When the reaction O-[C4H12NSi]* + Mo(NMe2)4 → O-Mo(NMe2)3* + [C4H12NSi]NMe2 (Mo(NMe2)4 = tetrakis(dimethylamido)molybdenum) at a full inhibitor layer of bis(dimethylamino)dimethylsilane (bound by SiMe2(NMe2)2 + H* → SiC4H12N* + C2H7N; 1.8 per nm²) on amorphous Al2O3 with 7.2 OH per nm² (1.11 nm² cell) is calculated with r2SCAN+rVV10 (remark: an unconfirmed saddle; its electronic state is in doubt; one patch of a glass that a learned potential made; the slab has a lower form), the Bader charge of the reacting O atom at the transition state is -1.55 e, the Bader charge of the reacting Si atom at the transition state is 3.03 e, the Bader charge of the reacting Mo atom at the transition state is 1.94 e and the Bader charge of the reacting N atom at the transition state is -1.42 e.

When the reaction Ru(tmm)(CO)3 → Ru(tmm)(CO)2* + CO (Ru(tmm)(CO)3 = tricarbonyl(trimethylenemethane)ruthenium) at a full inhibitor layer of bis(dimethylamino)dimethylsilane (bound by SiMe2(NMe2)2 + H* → SiC4H12N* + C2H7N; 1.7 per nm²) on amorphous HfO2 with 6.7 OH per 100 Å² of surface (1.19 nm² cell) is calculated with r2SCAN+rVV10 (remark: one patch of a glass that a learned potential made), the Bader charge of the reacting O atom at the transition state is -1.30 e, the Bader charge of the reacting Ru atom at the transition state is 0.83 e and the Bader charge of the reacting C atom at the transition state is 1.17 e.

When the etch step (*O)2SiF2 + PF3(g) → (*O)SiF3 + *OPF2 (PF3 breaking the Si-O back bond) on OH-terminated α-quartz SiO2(0001) (geminal silanols, 9.7 OH/nm²) (1.44 nm² cell) is calculated with r2SCAN+rVV10 (remark: charges from the smooth valence density), the Bader charge of the reacting O atom at the transition state is -1.51 e, the Bader charge of the reacting Si atom at the transition state is 3.29 e, the Bader charge of the reacting P atom at the transition state is 2.23 e and the Bader charge of the reacting F atom at the transition state is -0.84 e.

When the reaction O-[C6H11]* + MoCl5 → O-MoCl4* + [C6H11]Cl at a full inhibitor layer of 3-hexyne (bound by hexyne + H* → C6H11*; 2.7 per nm²), less one molecule per cell, on amorphous TiO2 with 4.1 OH per nm² (1.46 nm² cell) is calculated with r2SCAN+rVV10 (remark: an unconfirmed saddle; one patch of a glass that a learned potential made), the Bader charge of the reacting O atom at the transition state is -1.00 e, the Bader charge of the reacting C atom at the transition state is 0.18 e, the Bader charge of the reacting Mo atom at the transition state is 2.08 e and the Bader charge of the reacting Cl atom at the transition state is -0.14 e.

We ran r2SCAN+rVV10 on the reaction [CHO2]* + Ru(tmm)(CO)3 → [CHO2]Ru(tmm)(CO)2* + CO (Ru(tmm)(CO)3 = tricarbonyl(trimethylenemethane)ruthenium) at a full inhibitor layer of HCOOH (bound by HCOOH + NH2* → CHO2* + NH3; 4.3 per nm²), less one molecule per cell, on non-crystalline Si3N4 with 4.3 surface NH2 and 4.3 surface NH per square nanometer (1.16 nm² cell) (remark: one patch of a glass that a learned potential made; the slab has a lower form) and found that its Bader charge of the reacting O atom at the transition state is -1.22 e, its Bader charge of the reacting Ru atom at the transition state is 0.88 e and its Bader charge of the reacting C atom at the transition state is 1.14 e.

When the etch step *Ga + *OH + HF(g) → *Ga-F + H2O(g) (HF turning OH into H2O) on GaN(0001) surface with 3/4 ML OH and 1/4 ML H2O atop the surface Ga atoms (1.05 nm² cell) is calculated with r2SCAN+rVV10 (remark: the polar slab has an unscreened field; the saddle covers only a later part of the step; the surface is metastable, as it has a lower form), the Bader charge of the reacting O atom at the transition state is -1.28 e, the Bader charge of the reacting F atom at the transition state is -0.82 e and the Bader charge of the reacting H atom at the transition state is 0.67 e.